r2SCAN + Landauer transport run on Ti replacing Si at the Σ = 5 (310)[001] symmetrical tilt grain boundary in C1 (fluorite) CoSi2, 1.12 solutes per nm² of boundary (remark: this method missed its lab check on pure metals' clean boundaries; a lower structure may exist; may not be converged) finished: specific resistance added to the clean boundary's = 0.23 fΩ m², specific resistance = 2.58 fΩ m², mean electron reflection probability = 67.2 %, Landauer conductance per area = 0.2607 ×10¹⁵ S/m²